Calculated properties

Calculations on Rb2NaLiCa4I12 in P21/c with r²SCAN+rVV10 yield a formation energy of -1.73 eV/atom. Calculations on LuHf2ZrN5 in Cmcm, no. 63 with r²SCAN yield a formation energy of -1.92 eV/atom. With HSE06+D3, we obtain for BeSiP2 in I-42d a formation energy of -0.45 eV/atom. Calculations on Bi2Sn3Se6 in R-3m, no. 166 with r²SCAN+rVV10 yield a formation energy of -0.44 eV/atom.